Computed values

Within r2SCAN+rVV10, the F_i defect in wurtzite CdSe in #186 is found to have a nearest-neighbour F–Se distance, charge state +1 of 1.86 Å.